Computed values

r2SCAN gives tetragonal Hf$_{4}$WZn$_{3}$ (space group P4/mmm) an ε$_{2}$ at 3 eV excluding the intraband (Drude) term of 17 and an ε$_{2}$ at 5 eV excluding the intraband (Drude) term of 9.2. r2SCAN gives monoclinic Na$_{3}$GaB$_{4}$O$_{9}$ (space group P2$_{1}$/m) an E$_{form}$ of -2.45 eV/atom. r2SCAN gives Ca2AuSi3 (space group Fmmm) a Ca-3d N(E$_{F}$) per eV per Ca atom of 0.14, an Au-5d N(E$_{F}$) per eV per Au atom of 0.021 and a Si-3p N(E$_{F}$) per eV per Si atom of 0.10. r2SCAN+rVV10 gives CrGeS3 (space group P21/m) a shortest Ge–S distance of 2.32 Å and a shortest Cr–S distance of 2.39 Å. r2SCAN gives SrAcTcN4 (space group P21/m) a band gap E$_{g}$ neglecting spin-orbit coupling (r2SCAN) of 2.29 eV. r2SCAN gives LaPd6Ge4 (space group P-6m2) an unscreened Drude plasma frequency ħω_p of 3.42 eV, a smallest eigenvalue of the unscreened plasma frequency tensor of 3.15 eV, a lowest plasmon excitation energy of 14.95 eV, a solar absorptance of an opaque sample of 43 %, a visible light transmittance of a 10 nm film of 27 % and a width of the photon-energy range with hyperbolic dispersion of 0.00 eV. r2SCAN+rVV10 gives the 121Sb Mössbauer spectrum of tetragonal Rb$_{4}$ScSbCl$_{12}$ (space group P4/mmm) an isomer shift (IS) at the Sb site relative to InSb of 4.52 mm/s, a quadrupolar coupling constant at the Sb nucleus of 0.48 mm/s, an electric field gradient V$_{zz}$ at Sb of -1.09 ×10²¹ V/m² and a Sb-site field-gradient asymmetry parameter of 0.00. r2SCAN predicts that tetragonal LaNi$_{4}$As$_{3}$ (space group P4/mmm) has a bulk modulus B$_{0}$ of 100 GPa. r2SCAN+U predicts that monoclinic RbCr$_{3}$O$_{8}$ (space group C2/m) has a per-atom electron population of the occupied Rb(4p) states of 6.0, a rubidium 4p band centre (filled states only, valence band top at zero) of -8.68 eV, a per-atom electron population of the occupied Cr(3d) states of 3.9, a chromium 3d band centre (filled states only, valence band top at zero) of -3.82 eV, a per-atom electron population of the occupied O(2p) states of 4.7 and an oxygen 2p band centre (filled states only, valence band top at zero) of -2.97 eV. HSE06 predicts that triclinic YPSe$_{2}$S$_{2}$ (space group P$\bar{1}$) has a computed smallest direct gap of 2.24 eV and a computed band gap including spin-orbit coupling of 2.21 eV. r2SCAN predicts that NbFeRuGa (space group F-43m) has a band gap pressure coefficient of -3.9 meV/GPa, a computed band gap volume deformation potential of 0.80 eV, a computed dE_g^dir/d ln V of -3.79 eV, a logarithmic volume derivative of the magnetic moment of 15.1 and a bulk modulus of 202 GPa. r2SCAN predicts that orthorhombic Y$_{2}$RhIr$_{4}$B$_{4}$ (space group Fmmm) has a per-atom electron population of the occupied B(2p) states of 2.5 and an occupied B 2p band centre relative to E$_{F}$ of -4.94 eV. r2SCAN predicts that tetragonal SrCaPd$_{2}$ (space group P4/mmm) has a per-atom electron population of the occupied Pd(4d) states of 9.7 and an occupied Pd 4d band centre relative to E$_{F}$ of -2.46 eV. r2SCAN predicts that tetragonal Sr$_{2}$Pt$_{4}$ZnSb$_{3}$ (space group P$\bar{4}$m2) has a magnitude of C$_{Q}$(Zn) of 9.22 MHz and a highest-frequency Zn NQR line of 2.77 MHz. r2SCAN gives Fr(NH3)NH2 (space group Pnma) an electron effective mass m* of 0.37 m_e. r2SCAN gives monoclinic BaAg(SeO$_{3}$)$_{2}$ (space group C2/c) an E_above_hull of 105 meV atom⁻¹, a cohesive energy (E$_{coh}$) of 3.96 eV/atom and a mass density of 5.27 g cm⁻³. r2SCAN predicts that tetragonal Ni$_{2}$PtCu$_{5}$ (space group I4/mmm) has a Ni-3d N(E$_{F}$) per eV per Ni atom of 0.97, a Pt-5d N(E$_{F}$) per eV per Pt atom of 0.25 and a Cu-3d N(E$_{F}$) per eV per Cu atom of 0.17. r2SCAN predicts that tetragonal Ti$_{3}$Fe$_{2}$Ga (space group P4/mmm) has a largest magnetic moment from the spin density integrated over an atomic sphere of 1.80 Bohr magnetons. r2SCAN+rVV10 predicts that triclinic NpBrCl$_{4}$ (space group P$\bar{1}$) has a volume of 30.2 Å³/atom. r2SCAN gives trigonal Sr$_{6}$NiCu (space group P$\bar{3}$1c) a volume of 42.9 Å³/atom. r2SCAN+rVV10 gives monoclinic MnTeSe$_{4}$ (space group C2/m) a volume of 24.4 Å³/atom. r2SCAN+U shifted to the HSE06 gap gives YCr(BO3)2 (space group R-3) a long-wavelength index of refraction of 1.84, a high-frequency dielectric constant of 3.38, an optical constant n at 589 nm of 1.86, a long-wavelength birefringence of 0.076, a birefringence at 589 nm of 0.081 and a V$_{d}$ of 47. r2SCAN predicts that orthorhombic Y$_{3}$Cu$_{2}$In$_{9}$ (space group Immm) has an ε$_{2}$ at 0.5 eV excluding the intraband (Drude) term of 65, an ε$_{2}$ at 0.75 eV excluding the intraband (Drude) term of 52, an ε$_{2}$ at 1 eV excluding the intraband (Drude) term of 44, an ε$_{2}$ at 1.25 eV excluding the intraband (Drude) term of 36, an ε$_{2}$ at 1.5 eV excluding the intraband (Drude) term of 34 and an ε$_{2}$ at 2 eV excluding the intraband (Drude) term of 25. r2SCAN gives orthorhombic Sr$_{2}$Pd$_{9}$Al$_{16}$ (space group Immm) a shear modulus of 51.9 GPa, a Young's modulus of elasticity of 135 GPa, a Poisson's ratio of 0.30, a mass density of 5.67 g cm⁻³, a bulk modulus of 108 GPa and a universal anisotropy of 0.23. r2SCAN gives hexagonal Sr$_{5}$V$_{3}$O$_{13}$ (space group P6$_{3}$/m) a band gap pressure coefficient of -21.2 meV/GPa, a computed band gap volume deformation potential of 1.55 eV, a computed dE_g^dir/d ln V of 1.54 eV, a logarithmic volume derivative of the magnetic moment of 0.04 and a bulk modulus of 73.3 GPa. r2SCAN+rVV10 predicts that monoclinic CH$_{4}$FMgNa$_{3}$O$_{7}$P$_{2}$ (space group P2$_{1}$/m) has a K/μ of 2.14, a speed of sound (longitudinal) of 5.96 km/s, a transverse sound velocity of 3.19 km/s, a Debye sound velocity v$_{D}$ of 3.57 km/s, a θ$_{D}$ of 486 K and a theoretical minimum κ$_{L}$ of 1.4 W/m·K. r2SCAN+U predicts that BiCrO3 (space group P21/c) has a per-atom electron population of the occupied Bi(6s) states of 1.7, a bismuth 6s band centre (filled states only, valence band top at zero) of -9.31 eV, a per-atom electron population of the occupied Bi(6p) states of 1.4, a bismuth 6p band centre (filled states only, valence band top at zero) of -4.47 eV, a per-atom electron population of the occupied Cr(3d) states of 4.1 and a chromium 3d band centre (filled states only, valence band top at zero) of -2.36 eV. HSE06 predicts that AgZnVO4 (space group I-4) has a computed bandgap of 3.77 eV. r2SCAN gives tetragonal CaIr$_{2}$Si (space group I4$_{1}$/amd) an electric field gradient V$_{zz}$ at Ca of -1.42 ×10²¹ V/m², a Ca-site field-gradient asymmetry parameter of 0.65, a magnitude of C$_{Q}$(Ca) of 1.40 MHz, a highest-frequency Ca NQR line of 0.286 MHz, an electric field gradient V$_{zz}$ at Si of -2.10 ×10²¹ V/m² and a Si-site field-gradient asymmetry parameter of 0.15. HSE06 gives cubic LiTl$_{2}$CrF$_{6}$ (space group Fm$\bar{3}$m) a computed bandgap of 4.48 eV. r2SCAN predicts that Sc2PdIn (space group P4/mmm) has a shear modulus of 36.3 GPa, a Young's modulus of elasticity of 96.0 GPa, a Poisson's ratio of 0.32, a mass density of 6.39 g cm⁻³, a bulk modulus of 89.8 GPa and a universal anisotropy of 1.2. r2SCAN+rVV10 gives Cs3CoO2 (space group Pnma) a shortest Co–O distance of 1.75 Å and a shortest Cs–O distance of 2.89 Å.